Computed values

At the RPBE//r2SCAN+rVV10 level, an inhibitor layer of hexafluoroacetylacetone (enol) (bound by Hhfac → C5HO2F6* + ½ H2) on clean copper (111) surface (1.48 nm² of surface per supercell) (remark: r2SCAN+rVV10 missed its lab check on layers' densities and losses) shows a stepwise reaction energy per added molecule for a coverage increase from 0 to 0.7 molecules/nm² of 1.11 eV, a stepwise reaction energy per added molecule for a coverage increase from 0.7 to 1.3 molecules/nm² of 1.02 eV, a stepwise reaction energy per added molecule for a coverage increase from 1.3 to 2 molecules/nm² of 0.89 eV, a stepwise reaction energy per added molecule for a coverage increase from 2 to 2.7 molecules/nm² of 1.95 eV and a stepwise reaction energy per added molecule for a coverage increase from 2.7 to 3.4 molecules/nm² of 4.23 eV.